{"compound": "ferrite (iron)", "system": "substitutional vanadium", "method": "GGA-PBEsol", "remark": "the same calculation in RPBE missed its lab check", "defect relaxation volume [Å3]": 2.1, "slope of the defect formation energy versus biaxial strain in the (110) plane (tensile positive) [meV/%]": -37, "strain derivative of the defect formation energy under uniaxial tension along [100] [meV/%]": -9}
{"compound": "rutile TiO2", "space_group": "P42/mnm", "system": "Pt on Ti's site", "method": "r2SCAN with HSE06 band edges", "remark": "spin-orbit coupling matters here, and is left out; less sure for a partly filled d or f shell; a charge may not be stable; the host's gap is unsure", "(2+/+) level relative to the valence band maximum [eV]": 0.63, "(2+/+) level's depth below the conduction band minimum [eV]": 2.75, "(+/0) level relative to the valence band maximum [eV]": 0.79, "(+/0) level's depth below the conduction band minimum [eV]": 2.59, "(0/-) level relative to the valence band maximum [eV]": 2.71, "(0/-) level's depth below the conduction band minimum [eV]": 0.67}
{"compound": "hydroxylated monoclinic HfO2(-111) with 2.3 terminal and 2.3 bridging OH/nm²", "system": "reaction O-H* + AlEt3 → O-AlEt2* + C2H6 (first ligand exchange), lateral cell area of 1.31 nm²", "method": "ωB97M-V//r2SCAN+rVV10", "remark": "not checked against measurements; other bonds change too", "reaction energy from separated reactants to separated products [eV]": -3.18, "E_rxn with the gaseous product still adsorbed, relative to the separated reactants [eV]": -2.66}
{"compound": "Mg-Pd compound Mg3Pd", "space_group": "P6_3cm", "system": "r2SCAN-optimized geometry", "method": "r2SCAN + Boltzmann transport with a constant mean free path", "remark": "not checked against measurements", "transverse Lorentz-force magnetoresistance Δρ/ρ (mean over three axes, B × MFP = 100 T nm) [%]": 11, "transverse Lorentz-force magnetoresistance Δρ/ρ (mean over three axes, B × MFP = 1000 T nm) [%]": 160, "longitudinal orbital MR (three-axis average, field × mean free path = 100 T nm) [%]": 5.4, "longitudinal orbital MR (three-axis average, field × mean free path = 1000 T nm) [%]": 50}
{"compound": "α-quartz silica", "space_group": "P3_221", "system": "substitutional nitrogen impurity at the oxygen site complexed with a substitutional phosphorus impurity at the silicon site (N_O–P_Si), charge 0, C1 symmetry, local vibrational mode: the 3rd highest of 3, in a phonon gap", "method": "RPBE at r2SCAN's lattice", "remark": "its lab check passed, but had no case like this", "harm. freq. [1/cm]": 957}
{"compound": "Rh", "space_group": "Fm-3m", "system": "Sb on Rh's site at the intrinsic stacking fault on (111)", "method": "RPBE on r2SCAN geometries", "remark": "not checked against measurements", "E_seg at the site nearest the fault plane, negative for binding [eV]": -0.083}
{"compound": "4H-SiC", "space_group": "P63mc", "system": "Mn on C's site, 4H polytype, quasi-cubic (k) C site, charge +2, 3 unpaired electrons, Mn relaxed off the site, like an interstitial beside a vacancy, no free-carrier scattering, 1e20 defects/cm³", "method": "PBEsol (partly with r2SCAN force constants) + T-matrix and Boltzmann transport", "remark": "the same calculation in r2SCAN missed its lab check on dopants that give free carriers; leaves out scattering by the defect's spin or reorientation; from a small supercell, whose images affect the defect strongly", "avg. phonon-defect scattering rate (ΔM only, f = 2 THz) [ns⁻¹]": 0.21, "avg. phonon-defect scattering rate (ΔM only, f = 3 THz) [ns⁻¹]": 1.3, "avg. phonon-defect scattering rate (ΔM only, f = 4 THz) [ns⁻¹]": 5.5, "avg. phonon-defect scattering rate (ΔM only, f = 6 THz) [ns⁻¹]": 76, "avg. phonon-defect scattering rate (ΔM only, f = 8 THz) [ns⁻¹]": 92, "avg. phonon-defect scattering rate (ΔM only, f = 12 THz) [ns⁻¹]": 46}
{"compound": "zinc oxide (ZnO)", "system": "substitutional gallium impurity at the zinc site complexed with a zinc vacancy (Ga_Zn–V_Zn), charge 0, spin 1/2, about C1 symmetry, nucleus: Zn with 4 O at 1.92 to 2.01 Å, 2.01 Å from the atom with the most spin", "method": "r2SCAN on HSE06 geometries", "eQV_zz/h (⁶⁷Zn) [MHz]": 10.8, "net spin within the atom's Voronoi cell [electrons]": 0.015}
{"compound": "transition state for the gas-phase ligand-exchange reaction NbF5 + BCl3 → NbClF4 + BCl2F", "system": "singlet reaction channel", "method": "ωB97X-D3(BJ)", "absolute frequency of the imaginary mode [1/cm]": 225, "sum of Hirshfeld atomic charges Σq over the fragment from reactant 1 [e]": -0.04}
{"compound": "amorphous In-Ga-Zn oxide (In:Ga:Zn = 4:2:3)", "system": "In atom (with a share of the trapped electrons; neighbours O at 2.05, 2.18, 2.25, 2.29 and 2.35 Å; nearest metal In at 2.99 Å; 1.94 Å from the defect) at an O vacancy (charge 0; the missing O was bonded to 3 In and 1 Zn; nearest metals In at 1.9 Å, In at 2.2 Å, Zn at 2.3 Å, In at 2.3 Å and Zn at 3.2 Å)", "method": "HSE06 ΔSCF on r2SCAN geometries", "remark": "not checked against measurements; a learned potential made the glass; it may ionize in a larger cell", "In 3d binding energy relative to the average for indium in the defect-free film [eV]": -0.84}
{"compound": "Zr adatom on free-standing monolayer 2H-MoS2", "method": "rev-vdW-DF2", "remark": "such values missed their lab check", "(2+/+) level relative to the valence band maximum [eV]": 0.04, "(2+/+) level's depth below the conduction band minimum [eV]": 1.69, "vacuum-referenced (+2/+1) charge transition level [eV]": -6.12}
{"compound": "GaN (wurtzite), B content 20.8% of cation sites", "system": "zero stress, single Ga38B10N48 SQS, monodomain state", "method": "HSE", "remark": "not checked against measurements", "stiffness matrix element C11 [GPa]": 423, "stiffness matrix element C12 [GPa]": 144, "stiffness matrix element C13 [GPa]": 101, "stiffness matrix element C33 [GPa]": 422, "stiffness matrix element C44 [GPa]": 112}
{"compound": "unpassivated clean GaSb(110) surface", "system": "reaction Bi (adatom) + Sb (top layer) → Bi (top layer) + Sb (adatom) (an adatom's exchange into the top layer), lateral cell area of 1.58 nm²", "method": "transition-state theory on HSE06-D3(BJ)//r2SCAN+rVV10", "remark": "not checked against measurements", "log₁₀ of the first-order rate constant for barrier crossing at 400 °C, in s⁻¹": 5.5, "log₁₀ of the first-order rate constant for barrier crossing at 550 °C, in s⁻¹": 6.8, "log₁₀ of the first-order rate constant for barrier crossing at 700 °C, in s⁻¹": 7.6}
{"compound": "alpha-gallium oxide", "system": "substitutional sulfur impurity at the oxygen site (S_O)", "method": "DD-RSH-CAM", "remark": "an unsure finite-size correction; the host's gap may be too wide", "(6+/5+) level relative to the valence band maximum [eV]": 2.41, "(6+/5+) level's depth below the conduction band minimum [eV]": 3.50}
{"compound": "a-HfO2/a-SiO2 stack", "system": "O atom (bonded to 1 Si at 1.63 Å and 2 Hf at 2.13 to 2.20 Å; 4.6 Å from the defect's centre; 1.0 Å into the amorphous HfO2 from the interface) at an O vacancy (charge -1; spin moment 1 μB; 3.1 Å into the amorphous SiO2 from the interface) in a stack", "method": "HSE06 ΔSCF", "remark": "atoms' shifts narrowly missed their lab check; one small model of the interface; the mean of any spin-split line", "O 1s BE shift vs. the same atom without the defect [eV]": -0.35}
{"compound": "the gas-phase reaction Zr(NMe2)3(OMe) → Zr(NMe2)3 + OMe", "method": "a collision-limit estimate on r2SCAN-D4//PBE0-D3(BJ)", "remark": "not checked against measurements", "log10(k∞,max/s⁻¹) at 200 °C": -31.8, "log10(k∞,max/s⁻¹) at 300 °C": -23.0, "log10(k∞,max/s⁻¹) at 400 °C": -16.8}
{"compound": "amorphous Ga-Zn-O with Ga:Zn = 2:1", "system": "O atom (bonded to 2 Ga and 1 Zn; to 1 Ga and 2 Zn without the defect; 2.75 Å from the defect) at interstitial H (charge -1; as H on metal; nearest metals Zn at 1.6 Å, Zn at 1.7 Å, Zn at 2.4 Å, Zn at 2.8 Å and Ga at 3.5 Å)", "method": "HSE06 on r2SCAN geometries", "remark": "such values missed their lab check; a learned potential made the glass; usually not the lowest form at this charge; includes a lasting rearrangement of the glass", "nuclear quadrupole coupling constant C_Q of ¹⁷O [MHz]": 4.91}
{"compound": "gaseous Rh(Me-amd)(CO)2", "system": "name: dicarbonyl(N,N'-dimethylacetamidinato)rhodium", "method": "binary-encounter-Bethe (BEB) theory on Hartree-Fock orbitals with an ωB97M-V threshold", "remark": "not checked against measurements; Hartree-Fock's electronic state may differ from DFT's", "total electron impact ionisation cross-section at 8 eV [Å²]": 0.0746, "total electron impact ionisation cross-section at 10 eV [Å²]": 0.501, "total electron impact ionisation cross-section at 12 eV [Å²]": 1.28, "total electron impact ionisation cross-section at 15 eV [Å²]": 3.09, "total electron impact ionisation cross-section at 20 eV [Å²]": 7.36, "total electron impact ionisation cross-section at 30 eV [Å²]": 14.9}
{"compound": "Sr and Zr co-doped wurtzite AlN (25% and 25% of cation sites, respectively)", "system": "σ = 0, single SQS configuration, Al24Sr12Zr12N48", "method": "r²SCAN", "stiffened longitudinal acoustic velocity along c [km/s]": 6.16}
{"compound": "Mn single atom + 21.8° 5/7 tilt GB (B-B bonds) in free-standing h-BN monolayer", "system": "adatom arriving from the upper side, at its relaxed position", "method": "r2SCAN+rVV10", "remark": "this method missed its lab check", "height above the mid-plane of the sheet [angstrom]": 2.25}
{"compound": "the reaction SiClCH3* → CH3* + SiCl* on Mo(110)", "method": "harmonic transition-state theory on RPBE//rev-vdW-DF2", "decadic logarithm of the forward rate coefficient in s⁻¹ at 200 °C": 8.0, "decadic logarithm of the forward rate coefficient in s⁻¹ at 300 °C": 8.8, "decadic logarithm of the forward rate coefficient in s⁻¹ at 400 °C": 9.4, "300 °C reverse rate constant per site at unit coverages, log10(k/s⁻¹)": 2.4}
{"compound": "bixbyite indium oxide", "system": "substitutional vanadium impurity at the indium site, In site with C2 symmetry, charge state +2, free-carrier scattering neglected, defect concentration 1 × 10²⁰ cm⁻³", "method": "PBEsol (partly with r2SCAN force constants) + T-matrix and Boltzmann transport", "remark": "the same calculation in r2SCAN missed its lab check on dopants that give free carriers; the defect's scattering is probably a little low", "300 K lattice thermal conductivity with phonon MFPs boundary-limited to 20 nm [W m-1 K-1]": 3.13, "300 K lattice thermal conductivity with phonon MFPs boundary-limited to 100 nm [W m-1 K-1]": 5.02, "300 K lattice thermal conductivity with phonon MFPs boundary-limited to 1000 nm [W m-1 K-1]": 8.40}
{"compound": "the reactant complex of the gas-phase reaction Hf(CH3O)(MeCp)2(CH3) + HOSiH2OSiH2OH → Hf(OSiH2OSiH2OH)(CH3O)(MeCp)2 + CH4", "system": "singlet; second reactant: a molecular model of a pair of neighbouring silanols; surface modeled: silica", "method": "ωB97X-D3(BJ)", "d(H–C) for the bond formed by the reaction [angstrom]": 2.99, "Mayer bond order (MBO) of the H–C bond created during the reaction": 0.00}
{"compound": "Si0.5Ge0.5(100), with OH on each dimer's Si and H on its Ge, on alternate sides of the row", "system": "reaction BuSH → SBu* + H* (by S-H scission, opening one of the surface's Si-Ge bonds; BuSH = butanethiol), slab cell with a surface area of 1.22 nm²", "method": "r2SCAN+rVV10", "remark": "this method missed its lab check on barriers; one random arrangement of the alloy", "Ea from the adsorbed state [eV]": 1.24, "saddle-point energy relative to the isolated reactants [eV]": 0.56}